one W atom filling a single Ta vacancy 1.2 Å beneath the Si-terminated (10-12) facet of TaSi2 by rev-vdW-DF2 (remark: this method missed its lab check on pure metals) => substitution energy (W taken from solid W, Ta returned to solid Ta) 0.57 eV, segregation energy (from the like site 4.2 Å deep, negative if this site is favored) -0.03 eV
single Cl-for-Si substitution in the terminating Ni/Si plane of NiSi(111), lattice parameters b < a < c by rev-vdW-DF2 (remark: this method missed its lab check on pure metals; metastable, as the impurity lies lower away from the site) => substitution energy (Cl taken from gaseous HCl minus ½ H2, Si returned to solid Si) 0.24 eV, segregation energy (from the like site 4.9 Å deep, negative if this site is favored) -2.67 eV
N in place of one Ti atom in the top plane of the Si/Ti-terminated C54-TiSi2(131) surface, a < b < c setting, N relaxes off-site by r2SCAN+rVV10 on rescaled rev-vdW-DF2 geometries (remark: the same calculation in rev-vdW-DF2 missed its lab check on pure metals; metastable, as the impurity lies lower away from the site) => substitution energy (N taken from gaseous NH3 minus 3/2 H2, Ti returned to solid Ti) 1.94 eV, segregation energy (from the like site 4.6 Å deep, negative if this site is favored) -2.60 eV
Zn in place of one Si atom in the top plane of the Si-terminated hexagonal MoSi2(10-11) surface by r2SCAN+rVV10 on rescaled rev-vdW-DF2 geometries (remark: the same calculation in rev-vdW-DF2 missed its lab check on pure metals) => substitution energy (Zn taken from solid Zn, Si returned to solid Si) 0.87 eV, segregation energy (from the like site 4.5 Å deep, negative if this site is favored) -0.03 eV